{"formula": "C10H8I2N2O2Pb", "sg": "C2/c", "xc": "r2SCAN+rVV10 shifted to the HSE06 gap", "absorption threshold for vertical transitions at α = 1 μm⁻¹ [eV]": 3.16, "theoretical E_onset − Eg [eV]": 0.07, "absorption threshold for vertical transitions at α = 10 μm⁻¹ [eV]": 3.64, "α at 589 nm (direct transitions only) [per μm]": 0.00, "theoretical maximum power conversion efficiency of a 0.5 μm thick solar cell from direct absorption [%]": 3.0}
{"formula": "ZnCaO2", "sg": "Pnma", "xc": "r2SCAN shifted to the HSE06 gap", "absorption threshold for vertical transitions at α = 1 μm⁻¹ [eV]": 4.01, "theoretical E_onset − Eg [eV]": 0.26, "absorption threshold for vertical transitions at α = 10 μm⁻¹ [eV]": 4.82, "α at 589 nm (direct transitions only) [per μm]": 0.00, "theoretical maximum power conversion efficiency of a 0.5 μm thick solar cell from direct absorption [%]": 0.0}
{"formula": "AlSbO3", "sg": "R-3", "xc": "r2SCAN+rVV10 shifted to the HSE06 gap", "absorption threshold for vertical transitions at α = 1 μm⁻¹ [eV]": 4.73, "theoretical E_onset − Eg [eV]": 0.91, "absorption threshold for vertical transitions at α = 10 μm⁻¹ [eV]": 4.77, "α at 589 nm (direct transitions only) [per μm]": 0.00, "theoretical maximum power conversion efficiency of a 0.5 μm thick solar cell from direct absorption [%]": 0.0}
{"formula": "CrAlGa2O6", "sg": "R3", "xc": "r2SCAN+U shifted to the HSE06 gap", "absorption threshold for vertical transitions at α = 1 μm⁻¹ [eV]": 5.44, "theoretical E_onset − Eg [eV]": 0.37, "absorption threshold for vertical transitions at α = 10 μm⁻¹ [eV]": 6.47, "α at 589 nm (direct transitions only) [per μm]": 0.00, "theoretical maximum power conversion efficiency of a 0.5 μm thick solar cell from direct absorption [%]": 0.0}
{"formula": "AlAuSe2", "sg": "P4_2/m", "xc": "r2SCAN+rVV10 shifted to the HSE06 gap", "absorption threshold for vertical transitions at α = 1 μm⁻¹ [eV]": 3.95, "theoretical E_onset − Eg [eV]": 0.55, "absorption threshold for vertical transitions at α = 10 μm⁻¹ [eV]": 4.24, "α at 589 nm (direct transitions only) [per μm]": 0.00, "theoretical maximum power conversion efficiency of a 0.5 μm thick solar cell from direct absorption [%]": 0.0}
{"formula": "NpLi2Na3O6", "sg": "C2/m", "xc": "r2SCAN shifted to the HSE06 gap", "absorption threshold for vertical transitions at α = 1 μm⁻¹ [eV]": 3.22, "theoretical E_onset − Eg [eV]": 0.07, "absorption threshold for vertical transitions at α = 10 μm⁻¹ [eV]": 4.28, "α at 589 nm (direct transitions only) [per μm]": 0.00, "theoretical maximum power conversion efficiency of a 0.5 μm thick solar cell from direct absorption [%]": 2.3}
{"formula": "LiMg3(PO4)(P2O7)", "sg": "Pnma", "xc": "r2SCAN shifted to the HSE06 gap", "absorption threshold for vertical transitions at α = 1 μm⁻¹ [eV]": 8.30, "theoretical E_onset − Eg [eV]": 0.82, "absorption threshold for vertical transitions at α = 10 μm⁻¹ [eV]": 9.26, "α at 589 nm (direct transitions only) [per μm]": 0.00, "theoretical maximum power conversion efficiency of a 0.5 μm thick solar cell from direct absorption [%]": 0.0}
{"formula": "TaTiAcO6", "sg": "C2", "xc": "r2SCAN shifted to the HSE06 gap", "absorption threshold for vertical transitions at α = 1 μm⁻¹ [eV]": 5.34, "theoretical E_onset − Eg [eV]": 0.15, "absorption threshold for vertical transitions at α = 10 μm⁻¹ [eV]": 5.44, "α at 589 nm (direct transitions only) [per μm]": 0.00, "theoretical maximum power conversion efficiency of a 0.5 μm thick solar cell from direct absorption [%]": 0.0}
{"formula": "BaMgCdCl6", "sg": "P-31c", "xc": "r2SCAN+rVV10 shifted to the HSE06 gap", "absorption threshold for vertical transitions at α = 1 μm⁻¹ [eV]": 6.08, "theoretical E_onset − Eg [eV]": 0.23, "absorption threshold for vertical transitions at α = 10 μm⁻¹ [eV]": 6.36, "α at 589 nm (direct transitions only) [per μm]": 0.00, "theoretical maximum power conversion efficiency of a 0.5 μm thick solar cell from direct absorption [%]": 0.0}
{"formula": "Na2CuFeF7", "sg": "Cc", "xc": "r2SCAN+U shifted to the HSE06 gap", "absorption threshold for vertical transitions at α = 1 μm⁻¹ [eV]": 4.04, "theoretical E_onset − Eg [eV]": 0.00, "absorption threshold for vertical transitions at α = 10 μm⁻¹ [eV]": 4.82, "α at 589 nm (direct transitions only) [per μm]": 0.00, "theoretical maximum power conversion efficiency of a 0.5 μm thick solar cell from direct absorption [%]": 0.0}
{"formula": "RbAsBrF3", "sg": "P-1", "xc": "r2SCAN shifted to the HSE06 gap", "absorption threshold for vertical transitions at α = 1 μm⁻¹ [eV]": 5.25, "theoretical E_onset − Eg [eV]": 0.07, "absorption threshold for vertical transitions at α = 10 μm⁻¹ [eV]": 5.36, "α at 589 nm (direct transitions only) [per μm]": 0.00, "theoretical maximum power conversion efficiency of a 0.5 μm thick solar cell from direct absorption [%]": 0.0}
{"formula": "Mg2FeO2(BO3)", "sg": "Pbam", "xc": "r2SCAN+U shifted to the HSE06 gap", "absorption threshold for vertical transitions at α = 1 μm⁻¹ [eV]": 3.87, "theoretical E_onset − Eg [eV]": 0.85, "absorption threshold for vertical transitions at α = 10 μm⁻¹ [eV]": 4.38, "α at 589 nm (direct transitions only) [per μm]": 0.00, "theoretical maximum power conversion efficiency of a 0.5 μm thick solar cell from direct absorption [%]": 0.4}